First-principles data

| crystal | case | theory | remark | E_B(Rh 3d5/2) (E_F = 0, calibrated to one experimental line) [eV] | Rh 3d5/2 binding energy shift relative to the substrate peak [eV] | ΔBE_initial(Rh 3d5/2) vs. substrate peak [eV] | core-hole screening contribution to the Rh 3d5/2 BE shift relative to the substrate signal [eV] |
|---|---|---|---|---|---|---|---|
| bare Rh(111) surface | surface Rh atom (bonded to 9 Rh, and to C and W of the adsorbate; level with the adsorbate-free surface's top heavy atom; one of 3 alike) beside the adsorbed product of the step W(CO)5* → W(CO)4* + CO* (earlier: W(CO)6 dissociates at its bond to CO), at a coverage of 1.01/nm² | r2SCAN ΔSCF on r2SCAN+rVV10 geometries | its lab check passed, but had no case like this; the product may have lower forms | 307.20 | -0.02 | -0.27 | 0.25 |